DFT results

## transition state of the gas-phase reaction Ru(tmm)(CO)2 + Si(OH)3(Si(OH)3) → Ru(Si(OH)3)2(tmm)(CO)2, singlet path; second reactant: a molecular model of an oxygen vacancy, which is an Si-Si bond; surface modeled: silica; tmm: trimethylenemethane
ωB97X-D3(BJ) results
breaking-bond distance r(Si–Si): 2.35 angstrom
Mayer bond order of the breaking Si-Si bond: 0.84
Ru-Si distance (shorter forming bond): 3.34 Å
Ru-Si Mayer bond order (shorter forming bond): 0.05
Ru-Si distance (longer forming bond): 3.39 Å
Ru-Si Mayer bond order (longer forming bond): 0.05

## B4 zinc oxide, point defect Sn_Zn, charge +1, spin 1/2, about C3v symmetry, nucleus: Zn with 4 O at 1.95 to 2.04 Å, 3.31 Å from the atom with the most spin, mean of 3 alike
PBEsol on HSE06 geometries results
remark: probably depends on the cell's size
quadrupole coupling constant of ⁶⁷Zn: 14.8 MHz
integrated spin magnetization in the atom's Voronoi volume: 0.008 electrons

## β-Si3N4 in P63/m, Sn on Si's site, neutral, 1e20 defects/cm³
HSE06 (partly with r2SCAN force constants) + T-matrix and Boltzmann transport results
remark: the same calculation in r2SCAN missed its lab check; may not be converged in the phonon mesh; this method makes the pure crystal's conductivity far too high
κL (⊥ c, 300 K): 54.6 W m-1 K-1
lattice contribution to the thermal conductivity in the c direction at room temperature: 98.6 W m-1 K-1

## otherwise H-covered GaN(0001), reaction InCH3(g) + NH2* → NH(InH(CH3))* (insertion in a surface bond) at a surface Ga atom, H on three top atoms in four, a neighbouring Ga bears H, 1.05 nm² cell
transition-state theory on rev-vdW-DF2//r2SCAN+rVV10 results
remark: not checked against measurements; the surface rearranged as it relaxed
lg(r/s⁻¹) per free surface site, gas → TS, 1 Torr, 900 °C: 0.2
lg(r/s⁻¹) per free surface site, gas → TS, 1 Torr, 1100 °C: 0.6
log10 of the rate constant in s⁻¹ from the adsorbed state at 700 °C: -1.0
log10 of the rate constant in s⁻¹ from the adsorbed state at 900 °C: 1.5
log10 of the rate constant in s⁻¹ from the adsorbed state at 1100 °C: 3.2

## interstitial Co in a-SiN:H with 20 at.% H, net charge +3, mean of per-cell minimum-energy sites
DFT (r2SCAN) results
remark: this method missed its lab check; the glass is a bond-switching model; charge or spin leaves the guest in some cells; an electronic state is unsure
distance between Co and the closest atom: 1.85 angstrom

## aqueous conversion of [MnF(H2O)5]⁺ (octahedral, sextet) to [MnF(H2O)4]⁺ (trigonal bipyramidal, sextet), liquid water as the balancing species
LC-ωPBE-D3(BJ)/SMD//B3LYP-D4 with no outer waters results
remark: not checked against measurements
ΔG° at 25 °C: 4.6 kJ/mol

## hydroxylated α-quartz SiO2(0001) (9.7 geminal OH/nm²), C atom (in C3H10N, which has no bond to the surface; bonded to 2 H, N and C) of reacted HNEtMe (turned into C3H10N (with H from the slab, with no bond to the surface)), θ = 0.70 nm⁻²
r2SCAN+rVV10 results
remark: other products may be lower
C-H bond distance: 1.09 angstrom
C-N bond distance: 1.48 angstrom
C-C bond distance: 1.52 angstrom
height above the topmost non-hydrogen atom of the adsorbate-free surface: 2.9 angstrom

## HfCl4* on β-Ga2O3(010) fluorinated with 2.9 on-top and 8.7 bridging F per nm², adsorbed as the whole molecule, 0.73 per square nanometre
r2SCAN+rVV10 results
remark: the surface is metastable, as it has a lower form; at best metastable, as a reacted form is lower in r2SCAN+rVV10; a bond of the surface opens
net atoms-in-molecules (Bader) charge on the adsorbate: 0.38 e
adsorption-induced vacuum level shift: 0.15 eV

## boron carbide in Cm, point defect Fe_i, using elemental reference phases for the atomic chemical potentials
hybrid DFT (HSE06) results
remark: a lower state may be missing; a hybrid suits this metal reservoir poorly; not checked against measurements
ΔHf (EF = E_VBM + Eg/2): 3.71 eV
favoured charge state with the Fermi energy at the middle of the band gap: 1 e
defect formation energy ΔHD,q (q = +2, EF = EV): 1.31 eV
defect formation energy ΔHD,q (q = +1, EF = EV): 1.81 eV
defect formation energy ΔHD,q (q = 0, EF = EV): 3.80 eV
defect formation energy ΔHD,q (q = -1, EF = EV): 6.81 eV

## aqueous-phase B–O hydrolysis of the borosilicate glass model B(OH)2–OSi(OH)3 with H3O⁺ as the acid, associative attack at 1 molar etchant, with 3 more water molecules included explicitly
DLPNO-CCSD(T)/CBS//B3LYP-D4 plus ωB97M-V/SMD solvation results
remark: this method missed its lab check; the change with temperature is unreliable; probably too high, as the hydronium must stay beside the bond
log₁₀(k_TST/s⁻¹) per bond (80 °C, [etchant] = 1 M): -1.2
log₁₀(k_TST/s⁻¹) per bond (160 °C, [etchant] = 1 M): -0.5

## a free-standing (010) film of 6 cation layers cut from polar orthorhombic (Pca21) Hf0.5Zr0.5O2, polar axis c, Hf and Zr in alternate planes, with 1 NH3 taken up on each face per 27 Å² cell
r2SCAN+rVV10 results
remark: the same calculation in HSE06 missed its lab check; sensitive to the arrangement of H; the k-mesh can miss a band edge
ionisation potential from the bulk valence band maximum averaged over the two faces: 5.66 eV

## bond-breaking step that turns adsorbed C2H4 into adsorbed CH2CH plus hydrogen adatom on Al/Co-terminated CoAl(110)
RPBE//rev-vdW-DF2 results
activation energy from the adsorbed reactant: 0.35 eV
energy of the activated complex relative to the reactant in the gas phase: -0.27 eV

## hydroxylated monoclinic HfO2(-111), with 2.3 terminal OH and 2.3 bridging OH per nm², reaction O-H* + AlMe2Cl → O-AlMeCl* + CH4 (first ligand exchange), 1.31 nm² supercell
rev-vdW-DF2//r2SCAN+rVV10 results
remark: not checked against measurements
initial-state adsorption energy ΔE_ads (negative if energetically favourable): -2.20 eV
reaction energy after byproduct desorption, relative to the separated reactants: -3.17 eV
E_rxn at the preferred site among those considered (non-interacting reactants to non-interacting products): -3.42 eV
net energy change for adsorption plus surface reaction, starting from separated reactants and excluding product desorption: -3.26 eV
gaseous product desorption energy: 0.09 eV

## gaseous GaCl2Br, name: bromodichlorogallium
ωB97X-D3(BJ) results
zero-point energy correction: 0.098 eV

## the aqueous cleavage of the Si-Si bond of Si(SiH3)2(OH)-SiH3 (a cluster model of silicon) by F⁻, 4 further explicit waters, etchant at 1 mol/L, associative path
PBE0-D3(BJ)/SMD//B3LYP-D4 results
remark: this method missed its lab check; the change with temperature is unreliable
log₁₀(k_TST/s⁻¹) per bond (80 °C, [etchant] = 1 M): 0.5

## wurtzite GaN with Sc on 33.3% of the cation sites, with the dopants filling adjacent basal planes in turn, stress-free, Ga32Sc16N48 cell
DFT (LDA) results
remark: not checked against measurements
kt^2: 3.3 %

## dissociation of WF2(OH) into WF(OH) and F in the gas phase
PBE0-D3(BJ)//ωB97X-D3(BJ) results
remark: not checked against measurements; a ground state's spin is unsure
D_0: 5.48 eV

## an isolated pair of neutral Nb and I atoms, lowest electronic state found, relative to the separate atoms
scalar-relativistic r2SCAN results
remark: not checked against measurements
interaction energy at a separation of 1.4 Å: 56.72 eV
interaction energy at a separation of 1.5 Å: 37.80 eV
interaction energy at a separation of 1.6 Å: 24.58 eV
interaction energy at a separation of 1.8 Å: 9.344 eV
interaction energy at a separation of 2 Å: 1.905 eV
interaction energy at a separation of 2.2 Å: -1.539 eV

## (C_O + F) near the a-SiO2/a-InGaZnO4 interface (model 2), in the amorphous InGaZnO4, 2.0 Å away from interface 1
hybrid DFT (HSE06) results
remark: one site in one model
total spin moment in charge state +3: 0.00 μB

## the reaction cyclo[C(O)CCCHCHCHCHCH]* → CCCHCHCHCHCHCO* on Cu(111)
harmonic transition-state theory on RPBE//rev-vdW-DF2 results
remark: a lower path, on which other bonds change too, may exist
log10 of the forward rate constant in s⁻¹ at 200 °C: -5.0
log10 of the forward rate constant in s⁻¹ at 300 °C: -1.8
log10 of the forward rate constant in s⁻¹ at 400 °C: 0.4
log10 kr (s⁻¹) for the reverse reaction at 300 °C: 2.1

## low-density non-crystalline InGaZnO4 (mass density 5.24 g/cm³), O atom (bonded to 2 In and 1 Ga; 2.81 Å from the defect) at an O vacancy (charge +2; the missing O was bonded to 2 Ga and 1 Zn; nearest metals Zn at 2.3 Å, Ga at 2.5 Å, Ga at 2.7 Å, In at 3.3 Å and Ga at 3.8 Å)
DFT (r2SCAN) results
remark: such values missed their lab check; a learned potential made the glass; includes a lasting rearrangement of the glass; the sign means little, as η is near 1
C_Q(¹⁷O): 3.02 MHz
electric-field-gradient (EFG) asymmetry η: 0.93

## Ag in place of one Ta atom in the top plane of the Ta(110) surface
rev-vdW-DF2 results
remark: this method missed its lab check on pure metals
substitutional formation energy E_form (Ag supplied by solid silver, Ta removed to solid tantalum): -0.05 eV
segregation energy ΔE_seg referenced to a like site 4.6 Å beneath the surface (negative values favour this site): -0.70 eV

## RhCl adsorbed on Rh(111) precovered with 2.0 CN per nm², 1.01 nm² cell
rev-vdW-DF2 results
remark: this method missed its lab check on clean surfaces
E_form (ref. Rh(s), HCl(g), H2(g)): -1.04 eV
change in adsorption energy relative to the clean surface (positive = weaker binding): -1.27 eV

## V_O–2F complex near the interface of a-HfO2 on a-InGaZnO4, in the amorphous HfO2, 0.0 Å away from interface 1
hybrid DFT (HSE06) results
remark: one site in one model; includes a wider rearrangement of the stack; this method missed its lab check
thermodynamic transition level ε(+2/0) relative to the valence band maximum of amorphous InGaZnO4: 1.76 eV